Within r²SCAN+rVV10, the short-circuited TiC(111)/wz-GaN(0001)/TiC(111) heterostructure with each electrode terminated by its C plane (8 cation planes thick, rock-salt TiC strained to fit the film, single domain, at the interface that the polarization points toward) (remark: not checked against measurements; an interface reacted; the film reconstructed here) is found to have a number of contacts per unit area between film N and electrode Ti atoms of 34.2 per nm², a closest N(film)···Ti(electrode) contact of 2.19 Å and an interatomic distance averaged over N(film)···Ti(electrode) contacts of 2.26 Å.